compound  case  theory  remark  stable charge with the Fermi level at the VBM of InP [e]  stable charge with the Fermi level at the CBM of InP [e]
an O vacancy near the interface of Al2O3 on In-terminated InP(001)  0.1 Å into the amorphous Al2O3 from interface 1, the upper cation-terminated (001) face of InP against Al2O3  DFT-HSE06  one site in one model; shallow levels aren't counted; includes a wider rearrangement of the stack; a lower structure may be missing  2  0.00